Co2 cluster on H-terminated Si(110) (one H per top Si atom), lowest-energy motif found, surface reactions not excluded; HSE06+D3(BJ)//r2SCAN+rVV10 (remark: the same calculation in r2SCAN+rVV10 missed its lab check; it reacts with the surface, and a lower structure may well be missing; the program warned about an electronic state); E_b/n relative to isolated adatoms (positive = attractive): 0.34 eV; cluster binding energy per atom with respect to atoms in vacuum (> 0 if bound): 2.20 eV
a 6-atom Mo cluster on α-cristobalite SiO2(101) with 4.9 Si-CH3 per nm², lowest form found, unreacted with the surface; r2SCAN+rVV10 (remark: this method missed its lab check; rests on an intact structure that is metastable against reacting with the surface); E_b/n relative to isolated adatoms (positive = attractive): 2.55 eV; adatom detachment energy (one atom, final state an isolated adatom): 3.87 eV; ΔE per atom relative to bulk metal: 3.19 eV; cluster binding energy per atom with respect to atoms in vacuum (> 0 if bound): 2.80 eV; E_4 + E_2 − E_N (adsorbed clusters, N the total number of atoms): 4.84 eV; E_3 + E_3 − E_N (adsorbed clusters, N the total number of atoms): 6.52 eV
Ir 3-atom cluster supported on TiN(111) with a complete F layer occupying the next layer of N sites, lowest-energy motif found, surface reactions not excluded; PBEsol (remark: the same calculation in r2SCAN+rVV10 missed its lab check; it reacts with the surface, and a lower structure may well be missing; an idealized termination); E_b/n relative to isolated adatoms (positive = attractive): 0.49 eV; ΔE per atom relative to bulk metal: 2.47 eV; cluster binding energy per atom with respect to atoms in vacuum (> 0 if bound): 5.91 eV
a 4-atom W cluster on Ru(0001), lowest form found, unreacted with the surface; RPBE (remark: the same calculation in r2SCAN+rVV10 missed its lab check); E_b/n relative to isolated adatoms (positive = attractive): -0.02 eV; adatom detachment energy (one atom, final state an isolated adatom): 0.01 eV; ΔE per atom relative to bulk metal: 1.36 eV; cluster binding energy per atom with respect to atoms in vacuum (> 0 if bound): 6.29 eV; E_2 + E_2 − E_N (adsorbed clusters, N the total number of atoms): 0.41 eV
a 6-atom W cluster on bare GaN(10-10), lowest form found, unreacted with the surface; rev-vdW-DF2 (remark: the same calculation in r2SCAN+rVV10 missed its lab check; a larger cell may hold a lower, longer shape); E_b/n relative to isolated adatoms (positive = attractive): 1.46 eV; ΔE per atom relative to bulk metal: 2.31 eV; cluster binding energy per atom with respect to atoms in vacuum (> 0 if bound): 6.42 eV; E_3 + E_3 − E_N (adsorbed clusters, N the total number of atoms): 3.68 eV
3-atom Ir cluster on the Cu(100) surface, lowest-energy isomer identified, without surface reaction; r2SCAN+rVV10 (remark: this method missed its lab check; rests on an intact structure that is metastable against reacting with the surface); E_b/n relative to isolated adatoms (positive = attractive): 0.89 eV; adatom detachment energy (one atom, final state an isolated adatom): 1.57 eV; ΔE per atom relative to bulk metal: 1.66 eV; cluster binding energy per atom with respect to atoms in vacuum (> 0 if bound): 5.92 eV
Al_6 cluster supported on a MoS2 monolayer, lowest-energy isomer identified, without surface reaction; r2SCAN+rVV10 (remark: this method missed its lab check; a larger cell may hold a lower, longer shape); E_b/n relative to isolated adatoms (positive = attractive): 0.88 eV; adatom detachment energy (one atom, final state an isolated adatom): 1.71 eV; ΔE per atom relative to bulk metal: 1.33 eV; cluster binding energy per atom with respect to atoms in vacuum (> 0 if bound): 2.41 eV; E_4 + E_2 − E_N (adsorbed clusters, N the total number of atoms): 2.32 eV; E_3 + E_3 − E_N (adsorbed clusters, N the total number of atoms): 2.84 eV
Ti_5 cluster supported on a WS2 monolayer, lowest-energy isomer identified, without surface reaction; rev-vdW-DF2 (remark: the same calculation in r2SCAN+rVV10 missed its lab check; rests on an intact structure that is metastable against reacting with the surface); E_b/n relative to isolated adatoms (positive = attractive): 1.58 eV; adatom detachment energy (one atom, final state an isolated adatom): 1.97 eV; ΔE per atom relative to bulk metal: 1.65 eV; cluster binding energy per atom with respect to atoms in vacuum (> 0 if bound): 3.74 eV; E_3 + E_2 − E_N (adsorbed clusters, N the total number of atoms): 1.58 eV
Ir_6/α-Al2O3(0001) (clean surface), lowest-energy isomer identified, without surface reaction; PBEsol (remark: the same calculation in r2SCAN+rVV10 missed its lab check); E_b/n relative to isolated adatoms (positive = attractive): 3.12 eV; adatom detachment energy (one atom, final state an isolated adatom): 4.15 eV; ΔE per atom relative to bulk metal: 2.73 eV; cluster binding energy per atom with respect to atoms in vacuum (> 0 if bound): 5.64 eV; E_4 + E_2 − E_N (adsorbed clusters, N the total number of atoms): 4.10 eV; E_3 + E_3 − E_N (adsorbed clusters, N the total number of atoms): 4.80 eV
2-atom Ru cluster on the Mo(110) surface, lowest-energy isomer identified, without surface reaction; r2SCAN+rVV10 (remark: this method missed its lab check); E_b/n relative to isolated adatoms (positive = attractive): -0.01 eV; adatom detachment energy (one atom, final state an isolated adatom): -0.03 eV; ΔE per atom relative to bulk metal: 0.48 eV; cluster binding energy per atom with respect to atoms in vacuum (> 0 if bound): 6.19 eV